Simulation summary

Task: estimate the r²SCAN+rVV10 result for one CH4 molecule in TiSi2O6 (amorphous) (guest stationary in the most stable position of one cell, its centre 2.75 Å from the nearest atom of the empty glass, nearest guest–host pair H–O at 2.48 Å) (remark: a learned potential made the glass; bonds of the glass change; counted from a lower form of the glass).
Answer: 7th highest harmonic frequency of the guest (host atoms fixed) 1350 1/cm, 8th highest harmonic frequency of the guest (host atoms fixed) 1320 1/cm, 9th highest harmonic frequency of the guest (host atoms fixed) 1300 1/cm, 10th highest harmonic frequency of the guest (host atoms fixed) 360 1/cm, 11th highest harmonic frequency of the guest (host atoms fixed) 300 1/cm and 12th highest harmonic frequency of the guest (host atoms fixed) 270 1/cm

Q: What does r²SCAN+rVV10 give for one triplet O2 molecule in MgAl2O4 (amorphous) (guest stationary in the most stable position of one cell, its centre 2.29 Å from the nearest atom of the empty glass, nearest guest–host pair O–Mg at 2.24 Å) (remark: a learned potential made the glass; bonds of the glass change; the search can miss sites where the gas takes an electron or reacts)?
A: The highest harmonic normal-mode frequency of the gas species with the glass network fixed is 1510 1/cm, the 2nd highest harmonic frequency from the guest-only partial Hessian is 240 1/cm, the harmonic vibrational frequency of the guest's 3rd highest mode with the glass atoms frozen is 210 1/cm, the 4th highest harmonic frequency of the guest (host atoms fixed) is 180 1/cm, the 5th highest harmonic frequency of the guest (host atoms fixed) is 150 1/cm and the 6th highest harmonic frequency of the guest (host atoms fixed) is 110 1/cm.